monoclinic Hf3Zn2Ga4 (C2/m, No. 12) / DFT (r2SCAN) / energy of formation -0.44 eV per atom
orthorhombic Ti4C2P (Cmcm, No. 63) / DFT (r2SCAN) / energy of formation -1.09 eV per atom
cubic PtGaSn (F-43m, No. 216) / DFT (r2SCAN) / energy of formation -0.54 eV per atom
Mg2HfSnO6 (R3) / DFT (r2SCAN) / energy of formation -2.87 eV per atom
cubic La12Co6Ag (Im-3, No. 204) / DFT (r2SCAN) / energy of formation -0.02 eV per atom
orthorhombic LiAgZnF4 (Imma, No. 74) / DFT (r2SCAN) / energy of formation -2.29 eV per atom
triclinic KAg2ZrF8 (P-1, No. 2) / DFT (r2SCAN) / energy of formation -2.69 eV per atom
CdMnCr4Se8 (F-43m) / DFT (r2SCAN) / energy of formation -0.87 eV per atom
monoclinic Cs4ZrO4 (P2_1/c, No. 14) / r2SCAN+rVV10 / energy of formation -2.27 eV per atom
rhombohedral BaZn3 (R-3m, No. 166) / DFT (r2SCAN) / energy of formation -0.23 eV per atom
tetragonal LiBa2Pd4Bi3 (P-4m2, No. 115) / r2SCAN+rVV10 / energy of formation -0.69 eV per atom
cubic La3Fe4Ga4 (I-43m, No. 217) / DFT (r2SCAN) / energy of formation -0.32 eV per atom
Sc4Ti2Ge3C3 (C2/c) / DFT (r2SCAN) / energy of formation -0.84 eV per atom
Li2SrAg2Sb2 (R-3m) / DFT (r2SCAN) / energy of formation -0.68 eV per atom
cubic VFeRhGa (F-43m, No. 216) / DFT (r2SCAN) / energy of formation -0.39 eV per atom
LaScMgGe2 (I-4m2) / DFT (r2SCAN) / energy of formation -0.79 eV per atom